[non-SCC DFTB (tight binding)] (11-20) SiC surface [P63/mmc], 7.1 Å film: γ_surf = 1.60 J/m2; vs experimental value: SiC (phase not stated): mean surface energy = 2.8 J/m² (ceramic)
[PBEsol] (111) Au surface, 11.8 Å film: γ_surf = 0.96 J/m2; vs experimental value: Au (Fm-3m): mean surface energy = 1.41 J/m² (at melting point, in vacuum, zero creep)
[PBE] (001) rocksalt NbC surface [Fm-3m], 9.0 Å film: γ_surf = 1.41 J/m2; vs experimental value: NbC (Fm-3m): mean surface energy = 2.35 J/m²
[PBE] (110) LaB6 surface [Pm-3m], 5.8 Å film (remark: doubtful: it includes the strain energy of another functional's geometry): γ_surf = 2.83 J/m2
[PBE] Ti3O5 [Cmcm], (001) surface, 14.9 Å film (remark: doubtful: it includes the strain energy of another functional's geometry): γ_surf = 1.05 J/m2
[vdW-DF] beta-Sn3N4 [P63/m], (0001) surface, 8.7 Å film (remark: doubtful: it includes the strain energy of another functional's geometry): γ_surf = 1.41 J/m2
[LDA] (10-10) CrGeTe2 surface [P-3m1], 14.4 Å film (remark: doubtful: it includes the strain energy of another functional's geometry): γ_surf = 0.45 J/m2
[PBE+D3(BJ)] (11-20) Li5Al4 surface [P-3m1], 8.9 Å film (remark: doubtful: it includes the strain energy of another functional's geometry): γ_surf = 1.14 J/m2
[vdW-DF2] (11-20) CdMnTe2 surface [R3m], 4.6 Å film (remark: not the ground state; doubtful: it includes the strain energy of another functional's geometry): γ_surf = 0.32 J/m2
[RPBE] MnSe [Fm-3m], (001) surface, 13.1 Å film (remark: not the ground state; doubtful: it includes the strain energy of another functional's geometry): γ_surf = 0.06 J/m2
[PBE] (001) MnP-type PtGe surface [Pnma], 12.2 Å film (remark: doubtful: it includes the strain energy of another functional's geometry): γ_surf = 1.06 J/m2
[MACE-MPA-0+D3(BJ) (machine-learned potential)] (010) In2GaP2As surface [Imm2], 18.4 Å film: γ_surf = 0.86 J/m2
[PBEsol] (100) Ga2AlSb3 surface [Imm2], 8.7 Å film: γ_surf = 0.58 J/m2
[LDA] (100) ordered In0.4Ga0.2Al0.4Sb surface [Imm2], 9.1 Å film (remark: doubtful: it includes the strain energy of another functional's geometry): γ_surf = 0.59 J/m2
[PBEsol] (010) Ca2SnO4 surface [Pbam], 14.5 Å film: γ_surf = 1.31 J/m2
[r²SCAN] TaW6 [Fmmm], (010) surface, 9.0 Å film: γ_surf = 3.42 J/m2
[PBEsol] (11-20) In3NPAs surface [P3m1], 6.0 Å film: γ_surf = 0.56 J/m2
[PBEsol] (110) rocksalt BaTe surface, 9.8 Å film: γ_surf = 0.54 J/m2
[PBEsol] (010) ordered Co2Hf0.5Zr0.5Si2 surface [C2/m], 3.7 Å film: γ_surf = 2.63 J/m2
[CHGNet 0.3.0 (machine-learned potential)] (010) ordered In0.5Al0.5N surface [Pmc21], 11.6 Å film: γ_surf = 0.82 J/m2
[r²SCAN] (10-10) HfN surface [P63/mmc], 5.4 Å film: γ_surf = 2.09 J/m2
[WC] (110) IrNi2Cu surface [Pmmm], 8.5 Å film (remark: doubtful: it includes the strain energy of another functional's geometry): γ_surf = 2.22 J/m2
[PBE] (001) FeSi-type OsSi surface, 11.9 Å film (remark: doubtful: it includes the strain energy of another functional's geometry): γ_surf = 2.74 J/m2
[LDA] PtCuSn2 [P-3m1], (10-10) surface, 10.6 Å film: γ_surf = 1.13 J/m2
[PBEsol] (001) ScTaO4 surface [C2/m], 6.5 Å film: γ_surf = 0.71 J/m2
[PBE] Pd [Fm-3m], (111) surface, 13.4 Å film: γ_surf = 1.36 J/m2; vs experimental value: Pd (fcc, Fm-3m): mean surface energy = 2.1 J/m²
[PET-MAD-S 1.6 (machine-learned potential)] (10-10) ordered Sc0.5Al0.5N surface [R-3m], 5.3 Å film: γ_surf = 3.29 J/m2
[r²SCAN+D3(BJ)-ATM] (010) ordered In0.5Ga0.5N surface [Cm], 5.0 Å film (remark: doubtful: it includes the strain energy of another functional's geometry): γ_surf = 1.82 J/m2
[LDA] CaGaGeH [P3m1], (11-20) surface, 8.3 Å film (remark: doubtful: it includes the strain energy of another functional's geometry): γ_surf = 1.02 J/m2
[PBE] (0001) TaGe2 surface [P6222], 4.5 Å film (remark: doubtful: it includes the strain energy of another functional's geometry): γ_surf = 1.52 J/m2
[rigid-ion Morse (force field)] (100) ordered Mg0.5Zn0.5O surface [Pmn21], 9.8 Å film: γ_surf = 1.27 J/m2
[PET-OMat-S (machine-learned potential)] (0001) corundum V2O3 surface, 9.5 Å film: γ_surf = 1.32 J/m2